Simulation summary

Crystal & Symmetry & System & Functional & Remark & Result \\
\hline
shorted capacitor of polar (Pca21) ZrO2 (001) on Ti-ended TiN(111) and under Mo(110) & - & 8 cation planes thick, rock-salt TiN and bcc Mo strained to fit the film, abrupt single-domain model, polarization counted from cubic fluorite, polarized away from the top interface & PBEsol on r2SCAN+rVV10 geometries & not checked against measurements; a band edge is near the Fermi level in r2SCAN+rVV10, so carriers may spill into the film & out-of-plane electric field in the film (negative when opposite to the polarization) -5.2 MV/cm \\
antiferrodistortive strontium titanate & - & Ag$_{Ti}$ center, net spin 1 μB at charge -2 and 0 μB at charge -3 & HISS + one-dimensional multiphonon theory with HSE06 coupling & depends on the cell's size; may include a distortion of the host itself; such values missed their lab check badly, and real capture can be far faster & electron capture cross-section σ$_{n}$ at 300 K via direct multiphonon emission, defect charge q = -2 before capture 8.1e-16 cm² \\
wurtzite gallium nitride & P6$_{3}$mc & B$_{Ga}$–Sc$_{Ga}$ pair, charge +1, spin 1/2, about Cs symmetry, nucleus: N with 3 Ga at 1.94 to 1.96 Å, with the most spin & PBEsol on HSE06 geometries & - & ¹⁴N isotropic hyperfine coupling constant 20.2 MHz; nitrogen-14 anisotropic hyperfine parameter (A∥ − a)/2 28.5 MHz; ¹⁴N nuclear quadrupole coupling constant 2.77 MHz; integrated spin magnetization in the atom's Voronoi volume 0.629 electrons \\
diamond cubic silicon & Fd$\bar{3}$m & B$_{Si}$–Te$_{Si}$ pair, charge 0, spin 1/2, about Cs symmetry & HSE06 & the cell is far too small for this state; sensitive to the k-mesh & net unpaired spin on all boron atoms combined 0.05 electrons; net unpaired spin on all silicon atoms combined 0.94 electrons; net unpaired spin on all tellurium atoms combined 0.01 electrons \\
antiparallel bilayer of WSi2N4 sliding from AbBcBbA BaAcAaB to AbBcBbA CbBaBbC stacking & - & sites lettered from the bottom, anions in capitals & optB86b-vdW & not checked against measurements & peak interlayer shear stress (out of AbBcBbA BaAcAaB stacking) 1124 MPa \\
reaction AlH3(N(CH3)3)* → AlH3* + N(CH3)3* on Al/Co-terminated CoAl(110) precovered with 6.6 Cl per nm² & - & 0.91 nm² cell & harmonic transition-state theory on rev-vdW-DF2 & this method missed its lab check on clean surfaces' barriers; no saddle was found on the path; may be too fast, as any rise to the separated fragments isn't counted & log10 of the unblocked reaction probability per gas-surface encounter at 300 °C (no blocking by the layer) 0.0 \\
gas-phase dissociative ionization e⁻ + LaEt2(NH2) → LaEt(NH2) + C2H5⁺ + 2 e⁻ & - & - & CCSD(T)//ωB97X-D3(BJ) & not checked against measurements & thermodynamic threshold (T = 0 K) 10.65 eV \\
fluorinated m-HfO$_{2}$($\bar{1}$11) (18.3 F/nm²) & - & one impact of a neutral 25 eV Ar atom, incident at 55° from the normal, on a line that passes 1.61 Å from F 1.2 Å above the top and 1.79 Å from F 0.3 Å above the top, slab at 0 K, depths below the host's highest atom, negative above it & r2SCAN molecular dynamics & one trajectory, not a mean & distance from the impinging particle to its closest neighbor after 1.2 fs of simulation time 3.25 Å; distance from the impinging particle to its closest neighbor after 7.1 fs of simulation time 2.88 Å; distance from the impinging particle to its closest neighbor after 13 fs of simulation time 2.63 Å; distance from the impinging particle to its closest neighbor after 18.9 fs of simulation time 2.54 Å; distance from the impinging particle to its closest neighbor after 24.9 fs of simulation time 2.59 Å; distance from the impinging particle to its closest neighbor after 30.8 fs of simulation time 2.14 Å \\
PtAl & P2$_{1}$3 & freestanding (100) thin film (t = 1.22 nm), 10 atomic layers, both faces Al/Pt-terminated and cut 0.92 Å above the next Al/Pt layer, with 4.2 O atoms/nm² adsorbed in an ordered layer on the top face, 300 K, current along the less conductive in-plane <100> axis & RPBE on rescaled r2SCAN geometries & not checked against measurements & conductance per unit width in the ballistic limit 3.79 G₀/nm; conductance per unit cross-section in the ballistic limit 0.238 ×10¹⁵ S/m²; conductance per unit cross section relative to bulk in the ballistic limit 1.03; σ/σ$_{bulk}$ (same constant τ) 0.819; ballistic conductance normalised by that of the bare film for the same transport direction 0.743 \\
Si$_{3}$N$_{4}$ on (001) silicon & - & N atom (bonded to 1 H at 1.03 Å and 3 Si at 1.79 to 2.00 Å; bonded to the added H; 0.2 Å into the amorphous Si3N4 from the interface) at interstitial H (charge +1; 0.4 Å into the Si from the interface) in a stack & PBEsol ΔSCF on HSE06 geometries & atoms' shifts narrowly missed their lab check; one small model of the interface & N 1s core-level shift with respect to the mean binding energy in the interior of a-Si$_{3}$N$_{4}$ without the defect 1.65 eV; initial-state N 1s CLS vs. the mean line of the defect-free a-Si$_{3}$N$_{4}$ interior 2.02 eV; N 1s final-state shift, referenced to the mean peak position in the interior of the pristine amorphous Si$_{3}$N$_{4}$ -0.37 eV \\
α-cristobalite SiO$_{2}$(101) slab with single (Q3) silanols at a coverage of 4.9 nm⁻² & - & C atom (in C8H13HfO; bonded to 3 H and C) of the adsorbed product of the step O-H* + Hf(MeCp)2Me(OMe) → O-Hf(MeCp)Me(OMe)* + MeCpH, coverage 0.61 per nm² & HSE06 ΔSCF on r2SCAN+rVV10 geometries & not checked against measurements; the product may have lower forms & core-level C 1s binding-energy shift (relative to C bonded to 3 H and C in gaseous Hf(MeCp)2Me(OMe)) 0.39 eV \\
originally bare rutile-type SnO$_{2}$(110) slab with 0.8 O nm⁻² removed and 2 F added in place of each & - & reaction O(surface) + 2 HF(g) → 2 F(surface) + H2O(g), 1.29 nm² cell & r2SCAN+rVV10 & not checked against measurements; sensitive to the slab's thickness & mean ΔE$_{rxn}$ from zero up to this coverage -2.18 eV \\
aqueous species Pd(C$_{2}$O$_{4}$)(OH)(H$_{2}$O)⁻ & - & square planar, singlet, ligand bound by 2 carboxyl O; ligand, in any protonation state: oxalate & ωB97M-V/SMD//B3LYP-D4 with 12 explicit outer waters & - & net intrinsic atomic orbital charge of the outer-sphere water molecules -0.19 e \\
β-gallium oxide & - & S$_{O}$–V$_{O}$ pair, on the O site with 3 Ga neighbours at a mean 1.91 Å and the O site with 4 Ga neighbours at a mean 2.01 Å, net spin 0 μB at charge +2 and 1 μB at charge +1, in a metastable form at charge +1 & DD-r2SCAN & one charge is never the lowest (negative U); such values missed their lab check & vertical optical transition energy for electron ionization at q = +1 1.96 eV \\
bare Ir(111) substrate & - & ordered monolayer of the phosphonic acid C12H27O3P (R-PO(OH)2 → RPO3* + H2, R = dodecyl), 3.93 molecules per nm², 1 per cell & rev-vdW-DF2 & not checked against measurements; a thicker slab probably binds a little more strongly & monolayer formation energy per molecule from the uncoated substrate and the vapor (negative values favorable) -1.80 eV; areal reaction energy ΔE/A (uncoated surface and gas as reference, ΔE < 0 favorable) -7.1 eV/nm² \\
gas-phase ligand-exchange reaction TaH$_{2}$(CH$_{3}$)Cl$_{2}$ + SiH$_{4}$ → TaH$_{3}$Cl$_{2}$ + SiH$_{3}$CH$_{3}$ & - & - & ωB97M-V//ωB97X-D3(BJ) & - & quantum tunnelling correction factor at 100 °C from the Eckart model for the highest transition state 1; quantum tunnelling correction factor at 200 °C from the Eckart model for the highest transition state 1; quantum tunnelling correction factor at 300 °C from the Eckart model for the highest transition state 1; quantum tunnelling correction factor at 400 °C from the Eckart model for the highest transition state 1 \\
aluminum phosphide & F$\bar{4}$3m & decohesion between adjacent (100) planes, cut between atomic planes 1.37 Å apart, with Al outermost on one side and P on the other & r2SCAN & - & cohesive stress at a rigid separation of 0.15 Å 11.8 GPa; cohesive stress at a rigid separation of 0.3 Å 21.5 GPa; cohesive stress at a rigid separation of 0.45 Å 28.6 GPa; cohesive stress at a rigid separation of 0.6 Å 33.4 GPa; cohesive stress at a rigid separation of 0.76 Å 35.0 GPa; cohesive stress at a rigid separation of 0.8 Å 34.9 GPa \\
isolated Sn adatom on single-layer hexagonal BN & - & unreacted with the surface & r2SCAN+rVV10 & this method missed its lab check & adatom binding energy E$_{b}$, free-atom reference (positive = bound) 0.55 eV \\
polar orthorhombic ZrO$_{2}$ (space group Pca2_1) with 6.25% of the cations replaced by Y and 3.12% by W & - & stress-free, one quasi-random Zr29Y2WO64 cell, uniform polarization reversal through the tetragonal structure & HSE06 on r2SCAN+rVV10 geometries & - & calculated band gap (at the transition state) 4.29 eV \\
Ti diffusion along the Σ17 (530)[001] symmetric tilt grain boundary in bcc Mo & - & - & RPBE & the same calculation in r2SCAN missed its lab check & Ti_Mo–V_Mo pair migration barrier along [001] 1.68 eV; Ti_Mo–V_Mo pair migration barrier along [3$\bar{5}$0] 1.72 eV; activation energy for migration of the Ti interstitial or interstitialcy along [001] 1.21 eV \\
Al(C$_{2}$H$_{5}$)$_{2}$I* → Al(C$_{2}$H$_{5}$)$_{2}$* + I* on Al/Cu-terminated η2-CuAl(001) (axes b < c < a) & - & - & rev-vdW-DF2 & this method missed its lab check; the saddle has no imaginary mode on a rigid slab & activation energy from the adsorbed reactant 0.39 eV; TS energy vs. gas-phase reactant -1.51 eV \\
short-circuited Ru(0001)/wurtzite AlN(0001)/Ru(0001) capacitor & - & 8 cation planes thick, hcp Ru strained to fit the film, abrupt single-domain model, with 1/3 N added for each outermost cation at its top interface & PBEsol on r2SCAN+rVV10 geometries & not checked against measurements; such voltages were far off in lab checks, mostly with the wrong sign & built-in voltage (Φ$_{Bn}$,top − Φ$_{Bn}$,bottom)/q at D = 0 -0.37 V \\
YF$_{3}$(010) with a single extra YF$_{3}$ formula unit & - & reaction Y* + 3 F* + 2 Hacac(g) → YF(acac)2(g) + 2 HF(g) at the added Y atom (originally bonded to 6 F), 1.66 nm² cell & RPBE//r2SCAN+rVV10 & r2SCAN+rVV10 missed its lab check on which materials etch & net reaction energy per atom removed 1.17 eV \\
Ta2AlC & P63/mmc & Rh on C's site & RPBE on r2SCAN geometries & not checked against measurements; the whole cell distorts, so it may depend on the cell's size & Rh impurity formation energy, referenced to bulk Rh and diamond 5.51 eV \\